Calculated properties

ordered SnS0.75Se1.25 (P1, no. 1), P-for-S substitution (site 3 of 3), 1 out of 6; PBE+D3(BJ); a-axis length: 3.811 angstrom; length of lattice vector b: 6.605 angstrom; unit-cell parameter c: 11.92 angstrom; mean dopant-site bond length (CN = 3): 2.604 angstrom; relative change in mean atomic volume: -2.821 %
ordered Zr0.2Ti0.8N (Immm, no. 71); PBE; a-axis length: 3.058 angstrom; length of lattice vector b: 4.345 angstrom; unit-cell parameter c: 15.29 angstrom; volumetric mass density: 5.765 g/cc; mean nearest-neighbour distance: 2.130 angstrom; closest atom–atom distance: 2.119 angstrom
ordered Si0.5Sn0.5 (P63/mmc, no. 194); PBEsol; a-axis length: 3.794 angstrom; unit-cell parameter c: 7.045 angstrom; volumetric mass density: 5.551 g/cc; mean nearest-neighbour distance: 2.811 angstrom; closest atom–atom distance: 2.811 angstrom
Hf1 N1 O1 Ti1 (R3m, no. 160); PBEsol; a-axis length: 3.106 angstrom; unit-cell parameter c: 15.15 angstrom